Simulation summary

Calculations on ReAl2Si (#136) with r2SCAN+rVV10 yield a magnetic moment per atom of 0.00 μB per atom.
With r2SCAN, we obtain for Sr5Sb2O2 (#62) a magnetic moment per atom of 0.00 μB per atom.
With r2SCAN, we obtain for ErHfN2 (#141) (remark: 4f moments left out) a magnetic moment per atom of 0.00 μB per atom.
Calculations on LaO(NO3) (#155) with r2SCAN yield a magnetic moment per atom of 0.00 μB per atom.